{"formula": "Li₃SiS (0001) surface", "sg": "R-3m, rhombohedral", "xc": "DFT-r2SCAN", "VBM depth below vacuum [eV]": 2.51}
{"formula": "Ti₃Ta₂₂Hg₅", "sg": "P4, tetragonal", "xc": "DFT-r2SCAN", "crystal density [g/cc]": 15.44, "formation energy with respect to competing phases [meV/atom]": 52, "energy of cohesion [eV/atom]": 6.36, "N(EF) [per eV per atom]": 0.87}
{"formula": "tin tetraborate", "sg": "P2/c, monoclinic", "xc": "DFT-r2SCAN", "cell volume per atom [Å³/atom]": 10.8}
{"formula": "BiSb3Te3", "sg": "R-3m", "xc": "DFT-HSE06", "theoretical electronic band gap [eV]": 0.00}
{"formula": "Y7Th2C3N3F6", "sg": "P3m1", "xc": "DFT-r2SCAN", "crystal density [g/cc]": 6.64, "formation energy with respect to competing phases [meV/atom]": 26, "energy of cohesion [eV/atom]": 6.39, "N(EF) [per eV per atom]": 0.16}
{"formula": "K₂GdBr₅", "sg": "Pnma, orthorhombic", "xc": "r2SCAN+U, at the ground state's structure", "Ce(III) 5d level depth below EC (est.) [eV]": 0.76}
{"formula": "barium telluride", "sg": "R-3m, rhombohedral", "xc": "r2SCAN+rVV10", "B0 [GPa]": 32, "measured": "BaTe (Fm-3m): bulk modulus = 35.8 GPa"}
{"formula": "Ba₂Ca₆Rh", "sg": "Fm-3m, cubic", "xc": "r2SCAN+rVV10", "elongation of the Wulff shape": 1, "equilibrium morphology flatness": 1, "mean surface energy of the equilibrium morphology [J m-2]": 0.47, "5 nm particle formation energy [eV/atom]": 0.042, "sphericity of the Wulff shape": 0.94}
{"formula": "Cu₃SeCl₂", "sg": "Imm2, orthorhombic", "xc": "DFT-r2SCAN", "ΔEf [eV/atom]": -0.45}
{"formula": "Sr₄Ta₆O₁₉", "sg": "I23, cubic", "xc": "DFT-r2SCAN", "ΔEf [eV/atom]": -3.23}
{"formula": "CsV7Cr2Sn7Sb4", "sg": "Cmmm", "xc": "r2SCAN+rVV10", "ΔEf [eV/atom]": -0.17}
{"formula": "L10 CoPt (2 0 1) surface", "sg": "P4/mmm, tetragonal", "xc": "DFT-r2SCAN", "E_surf [J m-2]": 2.05}
{"formula": "Sb₂O₄(SO₄)", "sg": "P-1, triclinic", "xc": "DFT-HSE06", "ΔEf [eV/atom]": -1.23}
{"formula": "Mg₅Ag₉ (2 0 1) surface", "sg": "Cm, monoclinic", "xc": "DFT-r2SCAN", "E_surf [J m-2]": 0.99}
{"formula": "Y3Ni", "sg": "Pnma", "xc": "DFT-r2SCAN", "crystal density [g/cc]": 5.07, "formation energy with respect to competing phases [meV/atom]": -11, "energy of cohesion [eV/atom]": 4.46, "N(EF) [per eV per atom]": 0.94}
{"formula": "ordered ScAs₀.₅P₀.₅ (10-14) surface", "sg": "R-3m, rhombohedral", "case": "slab: large", "xc": "learned potential, on a structure that it relaxed and DFT didn't", "oxygen adsorption energy predicted by a machine-learning interatomic potential on a structure optimised by the potential rather than by DFT [eV]": 0.10}
{"formula": "Pd16B3", "sg": "C2/c", "case": "(010) surface", "xc": "DFT-r2SCAN", "E_surf [J m-2]": 1.59}
{"formula": "nickel orthotitanate", "sg": "Fd-3m, cubic", "xc": "r2SCAN+U", "B0 [GPa]": 196}
{"formula": "KCa₆V₄O₁₇", "sg": "C2/m, monoclinic", "xc": "r2SCAN+U", "remark": "the magnetic order is undecided", "net magnetization [μB/atom]": 0.04}
{"formula": "Ac₄Co₃GaO₁₂", "sg": "P-1, triclinic", "xc": "r2SCAN+U", "ΔEf [eV/atom]": -2.65}
{"formula": "CsLa2Te3", "sg": "P63/mmc", "xc": "r2SCAN+rVV10", "crystal density [g/cc]": 5.58, "formation energy with respect to competing phases [meV/atom]": 9, "energy of cohesion [eV/atom]": 4.57, "N(EF) [per eV per atom]": 0.34}
{"formula": "GeMoO₄ (0 2 1) surface", "sg": "Cmmm, orthorhombic", "xc": "r2SCAN+U", "E_surf [J m-2]": 1.42}
{"formula": "CsNdIr₄Si₄", "sg": "P4mm, tetragonal", "xc": "DFT-r2SCAN", "crystal density [g/cc]": 9.19, "formation energy with respect to competing phases [meV/atom]": 141, "N(EF) [per eV per atom]": 0.44}
{"formula": "V₈S₇", "sg": "Pm, monoclinic", "xc": "DFT-HSE06", "theoretical Eg (direct) [eV]": 1.93}
{"formula": "TaRe₂₄Al₄ (3 1 0) surface", "sg": "I-43m, cubic", "xc": "DFT-r2SCAN", "work function [eV]": 4.66}
{"formula": "CaTb₃Y₁₂N₁₆", "sg": "R3m, rhombohedral", "xc": "DFT-r2SCAN", "crystal density [g/cc]": 6.36, "formation energy with respect to competing phases [meV/atom]": 16, "N(EF) [per eV per atom]": 0.19}
{"formula": "CoPd2", "sg": "I4/mmm", "xc": "DFT-r2SCAN", "ΔEf [eV/atom]": -0.03}
{"formula": "MgZnO2", "sg": "I-42d", "xc": "DFT-HSE06", "theoretical electronic band gap [eV]": 3.76, "measured": "Mg0.5Zn0.5O (alloy): band gap = 4.5 eV (film)"}
{"formula": "MnCo₆Ni₆B (10-10) surface", "sg": "R-3, rhombohedral", "xc": "DFT-r2SCAN", "E_surf [J m-2]": 2.26}
{"formula": "Pr₅Pt₂Bi", "sg": "I4/mcm, tetragonal", "xc": "DFT-PBEsol", "B0 [GPa]": 60}
{"formula": "MoFe₆Sb₄", "sg": "I4/mmm, tetragonal", "xc": "DFT-r2SCAN", "cell volume per atom [Å³/atom]": 18.3}
{"formula": "scandium aluminate perovskite", "xc": "DFT-r2SCAN", "electron self-trapping energy [eV]": 0.57, "separation between the self-trapped electron level and the bottom of the conduction band [eV]": 1.45, "depth of the small electron polaron state localised on scandium [eV]": 1.45}